First-principles data

At the r²SCAN level, a Ga atom (neighbours O at 1.77, 1.83 and 1.93 Å; H at 1.75 Å; nearest metal Ga at 3.14 Å; 1.75 Å from the defect) with the most spin in its sphere at an O vacancy holding two H (charge +1; as H2; the missing O was bonded to 1 In and 2 Ga; nearest metals Ga at 1.9 Å, Ga at 2.2 Å, In at 2.4 Å, Ga at 3.3 Å and Ga at 3.6 Å) in amorphous indium-gallium oxide (1:5 In:Ga) (remark: not checked against measurements; a learned potential made the glass; this method's Ga and In couplings were 30 to 70% too small in two measured radicals; the isotropic part lacks core polarization; this form is never the stable one in HSE06) shows an isotropic average Tr(A)/3 of the ⁶⁹Ga hyperfine tensor of 1324 MHz, a ⁶⁹Ga hyperfine tensor principal component with the smallest absolute value of 1254 MHz, a gallium-69 principal hyperfine parameter A of intermediate magnitude of 1257 MHz and a principal ⁶⁹Ga HFCC (largest in magnitude) of 1460 MHz.

According to HSE06 (relaxed in HSE06), a single N-for-O substitution in an amorphous oxide with cation composition In:Ga:Zn = 2:1:3 (where the host O had bonds of 1.89 Å to Zn and 2.05 and 2.12 Å to In, Fermi level at the bottom of the conduction band, with respect to 1/2 N2 and 1/2 O2) (remark: a learned potential made the glass; not checked against measurements, and a related check on crystals missed; one site in one model) has a ΔEf (charge +1) of 5.05 eV, a ΔEf (charge 0) of 4.62 eV and a ΔEf (charge -1) of 4.63 eV.

At the LDA level, polar orthorhombic HfO2 (space group Pca2_1) with 3.12% of the cations replaced by Si and 3.12% by Sn (σ = 0, single SQS configuration, Hf30SiSnO64) shows a mean static k value at fixed strain of 21.9, a static dielectric constant for E ∥ a (long axis), clamped cell of 19.0, a static relative permittivity εr along the b axis at constant strain of 24.1 and a static dielectric constant along the polar c axis at fixed strain of 22.7.

According to ωB97X-D3(BJ), the gas-phase transition state leading from W(CO)5 and NH3 to the oxidative-addition product WH(NH2)(CO)5 (reaction path with spin multiplicity 1) has an imaginary-mode wavenumber (magnitude) of 1037 cm-1, a C···H separation in the additional bonding contact between the reactants of 1.90 Å, a Mayer bond index of the additional C–H bond joining the two reactants of 0.13 and a net Hirshfeld charge on the first reactant moiety of 0.11 e.

At the PBE0-D3(BJ) level, the gas-phase reaction Ti(C5Me5)H(OMe)2 → Ti(C5Me5)(OMe) + MeOH (remark: not checked against measurements) shows a reaction enthalpy ΔHr at T = 298 K of 232.0 kJ mol⁻¹ and a ΔS_rxn at 298 K and 1 bar of 197 J/(mol K).

At the B2GP-PLYP-D3(BJ)//ωB97X-D3(BJ) level, the gas-phase dissociative ionization e⁻ + GeCl2(NMe2)2 → GeCl2(NMe2) + NMe2⁺ + 2 e⁻ (remark: not checked against measurements; a ground state's spin is unsure; the ion is taken intact, though it has a lower isomer) shows a thermodynamic energy threshold E_thr at 0 K of 11.87 eV.

At the PBEsol (partly with r2SCAN force constants) + T-matrix and Boltzmann transport level, a substitutional Zr impurity at the C site in 3C-SiC in F-43m, no. 216 (neutral, off-site Zr, vacancy–interstitial-like, defect concentration 1×10²⁰ cm⁻³) (remark: the same calculation in r2SCAN missed its lab check; may not be converged in the phonon mesh; from a small supercell, whose images affect the defect strongly) shows a 300 K lattice thermal conductivity with phonon MFPs boundary-limited to 20 nm of 24.7 W/(m·K), a 300 K lattice thermal conductivity with phonon MFPs boundary-limited to 100 nm of 45.3 W/(m·K) and a 300 K lattice thermal conductivity with phonon MFPs boundary-limited to 1000 nm of 63.7 W/(m·K).

At the DD-PBE0 level, N on O's site in amorphous In-Ga-Zn oxide (In:Ga:Zn = 2:1:2) (mean over sites, Fermi level at the conduction band minimum, against ½N2 and ½O2) (remark: a learned potential made the glass; not checked against measurements, and a related check on crystals missed) shows a ΔEf (charge +1) of 5.67 eV and a ΔEf (charge -1) of 3.62 eV.

According to PBEsol ΔSCF on r2SCAN+rVV10 geometries, a C atom (in CH2O; bonded to 2 H and O, and to 2 Mo of the surface) of the adsorbed product of the step OMe* → H2C=O* + H* (earlier: OMe is adsorbed alone) on bare Mo(110) (coverage 0.89 per nm²) (remark: the product may have lower forms) has a BE(C 1s) relative to the Fermi edge with single-line experimental calibration of 285.40 eV.

At the ωB97M-V//ωB97X-D3(BJ) level, gaseous BCl2(AsH3) (name: (arsine)dichloroboron) shows a cation energy change on optimisation from the neutral molecule's geometry of -0.60 eV and an anion relaxation energy (E_relaxed − E_neutral geometry) of -0.96 eV.

According to HSE06 + transition-state theory with a kT/h prefactor, normal In-O bond near the interface of a-HfO2 on a-InGaZn4O7 (0.7 Å into the amorphous InGaZn4O7 from interface 2, total charge 0, reaction: among the atoms of In-O + HF, a step that breaks Ga-F, Zn-O, Zn-O, Zn-O, O-Hf, Hf-O, Hf-O and O-H and forms Zn-F, Zn-O, Zn-O, O-Hf, O-Hf, Hf-O, Hf-O and O-H) (remark: one path at one site in one model; a more direct path may be much lower; an end point may not be fully relaxed; may include a change elsewhere in the stack; more than one step, with one saddle converged; not checked against measurements) has a log10 of the forward rate constant (s⁻¹) from the ZPE-corrected barrier at 125 °C of 0.4, a log10 of the forward rate constant (s⁻¹) from the ZPE-corrected barrier at 400 °C of 5.7, a log10 kr (s⁻¹, ZPE-corrected, T = 125 °C) of 2.2 and a log10 kr (s⁻¹, ZPE-corrected, T = 400 °C) of 6.8.

According to r²SCAN, an O atom (bonded to 4 In; 3.18 Å from the defect) at an O vacancy (charge 0; the missing O was bonded to 2 In, 1 Ga and 1 Zn; nearest metals In at 1.7 Å, Zn at 1.9 Å, In at 2.5 Å, Ga at 2.6 Å and Zn at 3.5 Å) in a-In–Ga–Zn–O with cation ratio In:Ga:Zn = 4:2:3 (remark: such values missed their lab check; a learned potential made the glass; it may ionize in a larger cell) has an oxygen-17 quadrupolar coupling C_Q of 1.43 MHz and an electric-field-gradient (EFG) asymmetry η of 0.72.

According to rev-vdW-DF2, Au4/MoS2 monolayer, freestanding, with 1 in 16 top S atoms vacant (lowest-lying isomer found, unreacted with the support) (remark: the same calculation in r2SCAN+rVV10 missed its lab check; each separated part has a vacancy of its own) has a binding energy per atom relative to isolated adatoms (positive = bound) of -0.43 eV, a dissociation energy for loss of one atom as an isolated adatom of -0.57 eV and a dissociation energy into adsorbed 2-atom and 2-atom clusters of -0.71 eV.

At the B2GP-PLYP-D3(BJ)//ωB97X-D3(BJ) level, the gas-phase dissociative electron attachment e⁻ + ZnMe(CH2tBu) → ZnMe + CH2tBu⁻ (remark: not checked against measurements) shows a thermodynamic energy threshold E_thr at 0 K of 2.95 eV.

At the PBE0-D3(BJ)//ωB97X-D3(BJ) level, the reactant complex of the gas-phase protolysis Ru(C2H5)Cp(CO)2 + HCOOH → Ru(C2H5)(HCOO)(CO)2 + CpH (singlet) (remark: not checked against measurements) shows a 298 K enthalpy referenced to the isolated reactants of -24.3 kJ mol⁻¹.

According to r2SCAN+rVV10, SbH3 adsorbate on the (101) surface of α-cristobalite SiO2 with a single silanol coverage of 4.9 per nm² (molecular adsorbate, areal density 0.61 nm⁻²) has a closest nonbonded contact between adsorbate Sb and surface O of 3.52 Å and a maximum change in Sb–H bond length upon adsorption of 0.005 Å.